Computed values

Within r2SCAN with spin-orbit coupling, Ag2BeSiTe4 [#82] is found to have a valley splitting Δv of the valence band edge at the r²SCAN level of 0.000 meV.